Relaxed structures from a DFT study of the gas-phase ligand exchange Zr(N(CH3)2)4 + AlH3 → ZrH(N(CH3)2)3 + AlH2(N(CH3)2)

They can include metastable forms and fragments. Learned potentials proposed many of the starting structures.

The products' complex (1 Al, 8 C, 27 H, 4 N and 1 Zr atoms, singlet), relaxed in ωB97X-D3(BJ):
41
pbc="F F F"
Zr -0.411 -0.262 -0.323
C 0.663 1.084 2.258
H 0.544 0.084 2.698
H 1.374 1.646 2.892
H -0.312 1.604 2.304
N 1.142 0.986 0.876
C 1.363 2.333 0.337
H 2.161 2.86 0.892
H 0.44 2.934 0.392
H 1.677 2.287 -0.716
C -1.272 2.158 -1.809
H -2.073 2.135 -2.571
H -1.083 3.217 -1.541
H -0.36 1.773 -2.303
N -1.601 1.348 -0.655
C -2.804 1.772 0.026
H -3.004 1.125 0.895
H -2.717 2.811 0.401
H -3.691 1.734 -0.637
C 1.677 -2.394 -1.168
H 1.026 -2.716 -1.998
H 1.311 -2.859 -0.24
H 2.699 -2.775 -1.352
N 1.669 -0.93 -1.042
C 2.094 -0.317 -2.306
H 2.091 0.781 -2.226
H 1.414 -0.605 -3.125
H 3.124 -0.618 -2.573
C -2.619 -1.781 0.645
H -2.901 -1.179 -0.241
H -2.824 -2.835 0.382
H -3.296 -1.492 1.472
N -1.22 -1.569 0.979
C -0.737 -2.395 2.062
H 0.34 -2.228 2.222
H -0.882 -3.471 1.847
H -1.263 -2.172 3.011
Al 2.572 -0.234 0.503
H -0.778 -0.985 -2.035
H 3.937 0.511 0.131
H 2.533 -1.368 1.636

An intermediate (1 Al, 8 C, 27 H, 4 N and 1 Zr atoms, singlet), relaxed in ωB97X-D3(BJ):
41
pbc="F F F"
Zr -0.034 -0.298 -0.066
C 0.669 1.651 2.295
H -0.297 1.243 2.631
H 1.412 1.425 3.086
H 0.569 2.755 2.252
N 1.054 1.087 1.019
C 2.331 1.598 0.566
H 3.14 1.39 1.297
H 2.313 2.697 0.41
H 2.621 1.129 -0.388
C -1.882 2.357 -0.451
H -1.183 2.881 0.225
H -2.308 3.099 -1.151
H -2.712 1.949 0.142
N -1.205 1.28 -1.171
C -0.145 1.81 -2.039
H 0.451 0.982 -2.467
H -0.557 2.372 -2.895
H 0.538 2.467 -1.475
C 2.362 -1.916 0.132
H 2.426 -3.021 0.126
H 2.025 -1.611 1.14
H 3.387 -1.516 0.003
N 1.449 -1.422 -0.883
C 1.833 -1.789 -2.226
H 1.095 -1.417 -2.952
H 1.89 -2.889 -2.347
H 2.825 -1.376 -2.499
C -0.997 -2.743 1.63
H -0.159 -3.204 1.085
H -0.814 -2.874 2.715
H -1.914 -3.308 1.374
N -1.121 -1.345 1.274
C -2.222 -0.678 1.937
H -2.282 0.38 1.625
H -2.109 -0.686 3.039
H -3.195 -1.139 1.684
Al -2.258 -0.054 -2.075
H -1.073 -1.181 -1.767
H -3.563 -0.323 -1.193
H -2.359 0.235 -3.642
